Computed values

crystal	symmetry	functional	highest polar LO phonon frequency [cm^-1]
CsMnF4·2H2O	C2/c	r2SCAN+U and HSE06	3512
LaTiTaO6	C2	r²SCAN	794
MoS2	P-6m2	r2SCAN and r2SCAN+rVV10	472
SrFeSn(PO4)3	R-3	r2SCAN+U and HSE06	1244
BaCa4Se5	C2/m	r2SCAN and r2SCAN+rVV10	254
GdTi2O5	Pbam	r2SCAN+U and HSE06	845
Cu2MgSiSe2S2	Fmm2	r²SCAN	494
CaSn2O3	Pnma	r2SCAN and r2SCAN+rVV10	712